the gas-phase dissociative electron attachment e⁻ + GeBr3 → GeBr2 + Br⁻; PBE0-D3(BJ)//ωB97X-D3(BJ) (remark: not checked against measurements); thermodynamic threshold (T = 0 K): -1.65 eV
alpha-quartz GeO₂ in P3₁21, Ga(Ge); r2SCAN with HSE06 band edges + a polaron self-interaction correction (remark: such peaks were too low in GaN; this method missed its lab check on levels); luminescence peak if a centre of charge 0 captures an electron radiatively: 2.01 eV
Au in Fm3̄m, free-standing 0.47 nm diameter [111] nanowire, 7 atoms per repeat; r²SCAN (remark: this method missed its lab check on elements' work functions); work function: 5.38 eV
atomic Cl adsorbed on Si/Ti-terminated C54-TiSi2(131) (axes a < b < c); rev-vdW-DF2; ΔE_ZPE upon adsorption: 0.03 eV; net Bader charge of the adsorbate: -0.59 e; Δφ on adsorption at 1.11 nm² per adsorbate: 0.54 eV; highest-frequency harmonic mode of the adsorbate: 306 cm^-1
amorphous Al₂O₃ surface with an OH density of 7.2 nm⁻², reaction O-H* + MoCl5 → O-MoCl4* + HCl at a full inhibitor layer of (dimethylamino)trimethylsilane (bound by SiMe3(NMe2) + H* → SiC3H9* + C2H7N; 2.7 per nm²), less one molecule per cell,, 1.11 nm² cell; HSE06-D3(BJ)//r2SCAN+rVV10 (remark: not checked against measurements; one patch of a glass that a learned potential made; the slab has a lower form); ETS − E(separated reactants): -1.56 eV; activation barrier from the adsorbed state: 0.01 eV; transition-state energy difference between the inhibited and uninhibited surfaces (inhibited − uninhibited, each at its best site): -0.11 eV; energy change of reaction from isolated reactants to adsorbed products: -2.25 eV; ΔE_rxn (separated reactants → separated products): -1.78 eV
clean rutile TiO₂(110) surface, etch step COF2(g) → COF (on 1 O) + F (on 1 Ti) (COF2 breaking its C-F bond), 1.15 nm² cell; ωB97M-V//r2SCAN+rVV10 (remark: not checked against measurements; sensitive to the slab's thickness); activation energy from the adsorbed state: 0.92 eV; transition-state energy vs. reactants at infinite separation: 0.18 eV; barrier height for the reverse reaction: 2.08 eV; maximum energy climb along the reaction path, from any state to a later one: 0.92 eV
clean W(110), reaction benzotriazole → C6H5N3* (with its ring open), 1.13 nm² cell; optB88-vdW//r2SCAN+rVV10 (remark: not checked against measurements); energy change of reaction from isolated reactants to adsorbed products: -4.33 eV
c-[C(CCH₃)CCHCHCH] adsorbed on NiSi₂(111) with Si termination; optB88-vdW//rev-vdW-DF2 (remark: the same calculation in rev-vdW-DF2 missed its lab check); E_f (vs. CH₄(g), H₂(g)): 7.59 eV
a-InGaZnO₄ model prepared by cooling at 270 K/ps, Ga atom (neighbours O at 1.82, 1.82, 1.84 and 1.91 Å; nearest metal Zn at 2.99 Å; 4.48 Å from the defect) at an O vacancy (charge +1; the missing O was bonded to 1 In and 3 Zn; nearest metals In at 1.8 Å, Zn at 2.2 Å, Zn at 2.4 Å, Zn at 2.5 Å and Ga at 3.5 Å); r²SCAN (remark: a learned potential made the glass; it may ionize in a larger cell; this form is never the stable one in HSE06); s-like net spin within the atom's PAW radius: 0.006 electrons; np↑ − np↓ within the atomic PAW sphere: 0.005 electrons; atomic d spin population ρd within the PAW radius: 0.001 electrons
gas-phase reaction AlF3 + H2S → AlF2(SH) + HF; CCSD(T)//PBE0-D3(BJ) (remark: not checked against measurements); enthalpy of reaction at 298 K: 67.6 kJ mol⁻¹
V_OH defect (one H inside an O vacancy) in a-In-Ga-Zn-O with In:Ga:Zn = 5:1:3, charge +1, with H bonded to Ga at 1.72 Å, Zn at 1.77 Å, and 2.77 Å from the nearest O; r²SCAN (remark: a learned potential made the glass; this method's wavenumbers just missed their lab check); highest-frequency H vibrational mode (harmonic): 1436 cm^-1; Bader net charge on hydrogen: -0.48 e
wurtzite GaN with Ca on 16.7% of the cation sites and Si on 16.7% of the cation sites, (0001) film at +2% biaxial strain, one quasi-random Ga32Ca8Si8N48 cell; r2SCAN+rVV10 (remark: not checked against measurements); electromechanical coupling factor kt²: 4.2 %
wurtzite Al₀.₆₇Sc₀.₃₃N containing 16.7 at.% gallium relative to total cations, (0001) film at +2% biaxial strain, one quasi-random Al24Sc16Ga8N48 cell; PBEsol (remark: not checked against measurements); c-axis longitudinal acoustic velocity with piezoelectric stiffening: 7.72 km s⁻¹
clean Ru(0001), reaction Ru(tmm)(CO)3 → C7H5O3Ru* + H* (by C-H scission; Ru(tmm)(CO)3 = tricarbonyl(trimethylenemethane)ruthenium) at a full inhibitor layer of butanethiol (bound by BuSH → C4H9S* + ½ H2; 5.7 per nm²), 1.57 nm² cell, gas at 10 Pa; transition-state theory on rev-vdW-DF2//r2SCAN+rVV10 (remark: not checked against measurements; from a constrained structure, not a true saddle; the inhibitors move aside, over an unknown barrier; with estimated vibrations); log k (base 10, k in s⁻¹) for the surface reaction from the adsorbed state at 250 °C: -34.8
4H-SiC, Tiᵢ, 4H polytype, charge +1, spin 3/2, about C3v symmetry, nucleus: Si with 4 C at 1.79 to 1.98 Å and 1 Ti at 2.22 Å, 2.22 Å from the atom with the most spin, mean of 3 alike; r2SCAN on HSE06 geometries; N↑ − N↓ in the atom's Voronoi cell: 0.084 electrons
AlMeCl2 adsorbed on amorphous HfO2 with 6.7 OH per nm², coverage 0.84 per nm², intact; HSE06-D3//r2SCAN+rVV10 (remark: not checked against measurements; partly dissociated, with a bond stretched by over 18%; one small patch, and a learned potential made the glass; counts from the monomer, though the vapour can be largely dimers); binding energy to the surface (negative if bound): -2.83 eV
slab model of the tetragonal Hf₀.₅Zr₀.₅O₂ (101) surface (P42/nmc, free-standing, 5 cation layers), indexed on a 3.6 × 3.6 × 5.2 Å cell, Hf and Zr in alternate planes, with 3 NH3 taken up on each face per 45 Å² cell; r2SCAN on r2SCAN+rVV10 geometries (remark: not checked against measurements; it may have no barrier to the lower form; only metastable); γ_surf (mean of both faces, relative to the crystal and free NH3 at 0 K): 0.4 J m-2; E_rel w.r.t. monoclinic P21/c bulk and NH₃(g) at 0 K: 214.0 meV per cation; ΔE per adsorbed NH₃ with respect to the clean film (negative when adsorption is favored): -0.864 eV
the asymmetric 33.6° grain boundary (-2 -13 5)/(-3 -3 2) (Σ33) in CsCl-type RhAl; RPBE (remark: not checked against measurements); grain boundary energy (γgb): 1.42 J m-2
gaseous Co(CO)3, name: tricarbonylcobalt; binary-encounter-Bethe (BEB) theory on Hartree-Fock orbitals with an ωB97M-V threshold (remark: not checked against measurements; Hartree-Fock's electronic state may differ from DFT's); maximum total electron ionization cross section σ_max: 10.3 Å²; electron kinetic energy at the ionisation cross-section peak (E_peak): 104 eV
intermetallic IrAl in Pm3̄m, free-standing 1.17 nm diameter [100] nanowire, 24 atoms per repeat, as Al12Ir12, 300 K, current along the wire; PBEsol + non-self-consistent spin-orbit coupling on rescaled r2SCAN geometries (remark: not checked against measurements); ballistic conductance: 12.0 G₀; area-normalized ballistic conductance: 0.868 ×10¹⁵ S/m²; ballistic conductance per area normalized to the bulk value: 2.66; CRTA conductivity divided by the bulk value at identical τ: 2.41
Si-N bond scission by aqueous H₃PO₄ in Si(NH₂)₃-NHSiH₃ (a model cluster for Si3N4), 3 further explicit waters, etchant at 1 mol/L, associative path; ωB97M-V/SMD//B3LYP-D4 (remark: this method missed its lab check; the change with temperature is unreliable; probably overstates the barrier, as another protonated group would leave first; ωB97M-V's Si-N barriers are far below those from measured etch rates); ΔG‡(80 °C, largest rise from reactants or any earlier minimum): 57.9 kJ mol⁻¹; log10 of the pseudo-first-order Eyring rate constant per bond in s⁻¹ at 80 °C and 1 mol/L etchant: 4.3; ΔG‡(160 °C, largest rise from reactants or any earlier minimum): 59.4 kJ mol⁻¹; log10 of the pseudo-first-order Eyring rate constant per bond in s⁻¹ at 160 °C and 1 mol/L etchant: 5.8
electron-induced loss of a singly charged chlorine cation from gas-phase PtCl(CO) leaving neutral Pt(CO) and 2 free electrons; r2SCAN-D4//ωB97X-D3(BJ) (remark: not checked against measurements); thermodynamic threshold (T = 0 K): 16.20 eV
dissociation of adsorbed HBr into adsorbed Br and H on the Al-terminated γ-TiAl(110) surface; rev-vdW-DF2 (remark: this method missed its lab check); reaction barrier measured from the adsorbed reactant: 0.01 eV; ETS − E(gas-phase reactant): -0.28 eV
reaction [Hf(OH)₆]²⁻ + H₄SiO₄ ⇌ [Hf(H₃SiO₄)(OH)₅]²⁻ + H₂O in aqueous solution, ligand, in any protonation state: silicate; r2SCAN-D4/SMD//B3LYP-D4 with 12 explicit outer waters (remark: not checked against measurements, and ωB97M-V/SMD's mean absolute error on binding constants is 1.8 log units; a structure keeps a stray imaginary mode); logarithmic equilibrium constant log K at 25 °C: 4.3
H/AlN(101̄0) with 6.5 H atoms nm⁻² adsorbed on the originally clean surface, 0.93 nm² cell; r2SCAN+rVV10; change in vacuum level on surface modification, aligned to the potential in the slab interior: 0.63 eV
gaseous RuH(CO)4⁻, singlet, anion of: tetracarbonylhydridoruthenium; ωB97X-D3(BJ); Ru–H separation: 1.654 angstrom; min. Ru-C distance (centre to ligand): 1.907 angstrom; maximum Ru–C distance (central atom to ligand): 1.918 angstrom; narrowest C–Ru–C angle: 97 degrees; largest angle subtended at Ru by two C atoms: 119 degrees; smallest angle between Ru–C and Ru–H bonds at the same Ru atom: 83 degrees
perovskite-type CaTiO₃, (111) film at -2% biaxial strain, space group P21/c, pseudocubic axes a ≤ b ≤ c; r2SCAN+rVV10 (remark: not checked against measurements); length of lattice vector a: 3.759 angstrom; unit-cell dimension b: 3.791 angstrom; unit-cell edge length c: 3.791 angstrom; volume per formula unit: 53.97 Å3; average bond angle at anions shared by neighboring octahedra: 153.5 degrees; maximum deviation from 90° of the angles between lattice vectors: 1.7 degrees
dangling bond on a Ga atom back-bonded to two As and one O, near the interface between Al₂O₃ and GaAs(001) terminated by Ga, 0.8 Å into the GaAs from interface 1, the upper cation-terminated (001) face of GaAs against Al2O3, total charge -1, reaction: Ga-H + H in a bond of the channel → bare Ga + H2; r²SCAN (remark: one path at one site in one model; the H2 is bound to the site; an end point may not be fully relaxed; not checked against measurements); backward barrier: 0.14 eV
gaseous SiMeCl, name: chloro(methyl)silicon; binary-encounter-Bethe (BEB) theory on Hartree-Fock orbitals with an ωB97M-V threshold (remark: not checked against measurements); total cross section for ionization by electron impact at 10 eV: 0.248 Å²; total cross section for ionization by electron impact at 12 eV: 0.722 Å²; total cross section for ionization by electron impact at 15 eV: 1.83 Å²; total cross section for ionization by electron impact at 20 eV: 4.17 Å²; total cross section for ionization by electron impact at 30 eV: 7.20 Å²; total cross section for ionization by electron impact at 50 eV: 9.37 Å²
one Mo atom on free-standing pristine monolayer GaSe; RPBE on r2SCAN+rVV10 geometries (remark: not checked against measurements; the top is a crossing of two electronic states; a trap on the path costs more to leave; assumes that the spin changes freely); out-of-plane migration barrier through the layer from the landing site: 0.36 eV
the reaction Al(iPr-amd)Cl* → AlCl* + iPr-amd* on Al-terminated θ-CuAl2(001), iPr-amd: N,N'-diisopropylacetamidinate; rev-vdW-DF2; breaking Al-N bond distance at the TS: 2.65 angstrom; abs(ν_imag) at the TS, rigid slab: 86 cm^-1; net Bader charge of the adsorbate at the transition state: -1.15 e; ZPE difference between transition state and initial state: 0.02 eV
aqueous cleavage of the Si-O bond of Si(OCH3)2(CH2OC(O)(CH2CH2CH3))-OCH3 by OH⁻, 3 further explicit waters, etchant at 1 mol/L, associative path; ωB97M-V/SMD//B3LYP-D4 (remark: this method missed its lab check); ΔG‡(25 °C, largest rise from reactants or any earlier minimum): 58.7 kJ mol⁻¹; log10 of the pseudo-first-order Eyring rate constant per bond in s⁻¹ at 25 °C and 1 mol/L etchant: 2.5; log_10 of the per-bond second-order Eyring rate constant (M⁻¹ s⁻¹) at 25 °C in the dilute limit: 2.5